First-principles data

| Crystal | Space group | Case | Theory | Remark | Result |
|---|---|---|---|---|---|
| Cr1 N1 | P6$_3$mc | on the lattice of MoN | DFT-r2SCAN | doubtful | average DOS within approximately ±0.4 eV of the Fermi level 0.675 states/eV per atom |
| Al1 Ru8 Ta3 | R3m | - | revPBE | - | average DOS within approximately ±0.4 eV of the Fermi level 1.084 states/eV per atom |
| WMoAl10 | P312 | +1.12% shear strain between [11-20] and [1-100] | PBE+rVV10L | - | average DOS within approximately ±0.4 eV of the Fermi level 0.182 states/eV per atom |
| N6 Ti1 Zr5 | C2/m | +4.5% uniaxial strain along [001] | DFT-PBEsol | - | average DOS within approximately ±0.4 eV of the Fermi level 0.362 states/eV per atom; elastic strain energy 24.52 meV/atom; stress along the uniaxial loading direction (positive for tension) 15.38 GPa |
| C7 Nb1 Ta6 | Immm | +2% biaxial strain in the (010) plane, other dimensions held | DFT-r2SCAN | - | average DOS within approximately ±0.4 eV of the Fermi level 0.324 states/eV per atom; average in-plane stress (tensile positive) 15.69 GPa |
| Cu1 O1 | - | two-dimensional (2D) nanosheet | DFT-PBE | - | average DOS within approximately ±0.4 eV of the Fermi level 0.450 states/eV per atom; highest Γ-point phonon frequency of the simulation cell 573.1 cm-1 |
| Hf2 Nb1 O8 Zr1 | Amm2 | +1.5% uniaxial strain along [100], other dimensions held | DFT-PBEsol | doubtful | average DOS within approximately ±0.4 eV of the Fermi level 0.302 states/eV per atom |
| RuCoIr2Si8 | P2/m | - | DFT (LDA) | - | average DOS within approximately ±0.4 eV of the Fermi level 0.408 states/eV per atom |